- monoclinic Ba3Ga2Zn2 (C2/m): r2SCAN worst-axis ρ_0λ 41.1 ×10⁻¹⁶ Ω m²